DFT results

We ran rev-vdW-DF2 on CH3CNCH3/Cu(111) and found that its shortest C–Cu bond length between adsorbate and surface is 1.98 Å, its shortest N–Cu bond length between adsorbate and surface is 1.98 Å, its carbon–carbon bond length in the adsorbate is 1.50 Å and its r_max(C–N), adsorbate-internal bonds is 1.46 Å.